Simulation summary

Crystal & Space group & System & Method & Remark & Result \\
\hline
ZB indium monophosphide & - & antimony incorporated on the indium sublattice, charge q = 0, n_def = 1×10²⁰ cm⁻³ & HSE06 (partly with r2SCAN force constants) + T-matrix and Boltzmann transport & the same calculation in r2SCAN missed its lab check; from a small supercell, whose images affect the defect strongly; the force constants are rough & lattice thermal conductivity at 200 K 24.1 W/(m K); lattice thermal conductivity at 400 K 14.8 W/(m K); lattice thermal conductivity at 600 K 10.6 W/(m K) \\
perovskite SrTiO₃ with 1 Ti replaced by In and 1 O by F in a supercell of 4 formula units & - & most favorable arrangement found, cell and ions relaxed, space group P1, pseudo-cubic axes with a ≤ b ≤ c, monodomain fixed-strain response at 0 K & PBEsol & the same calculation in r2SCAN+rVV10 missed its lab check; the cell is polar, so this may be a frozen ferroelectric's response; omits the quantum motion that keeps real SrTiO3 non-polar & permittivity between fields of ±1 MV/cm (along a) 89.6; polarization induced by 1 MV/cm (along a, in the stiffer sense) 6.77 μC/cm²; energy density stored at 1 MV/cm (along a, in the stiffer sense) 3.02 J/cm³; polarization induced by 1 MV/cm (along a, in the softer sense) 8.91 μC/cm²; energy density stored at 1 MV/cm (along a, in the softer sense) 4.20 J/cm³ \\
indium gallium zinc oxide & P2/m & nitrogen incorporated on the oxygen sublattice, Ga and Zn ordered in rows, charge +1, spin 1, on the O site with 2 Ga and 2 Zn at a mean 1.99 Å, about Cs symmetry, nucleus: In with 6 O at 2.14 to 2.21 Å, 4.59 Å from the atom with the most spin, mean of 2 alike & r2SCAN on HSE06 geometries & this charge is never the stable one; the isotropic part lacks core polarization & isotropic ¹¹⁵In hyperfine coupling a -13.9 MHz; axial ¹¹⁵In hyperfine coupling b (A∥ = a + 2b) 0.63 MHz \\
atomic H adsorbed on Ru(0001), with a quarter layer of O in hcp hollows (2×2) & - & coverage of 0.99 nm⁻² & r2SCAN+rVV10 & - & deformation energy of the surface 0.05 eV; interaction energy of the deformed adsorbate and surface -2.81 eV; nonlocal dispersion term of the adsorption energy -0.05 eV; zero-point energy change on adsorption 0.17 eV; highest harmonic wavenumber of the adsorbate 1155 cm-1 \\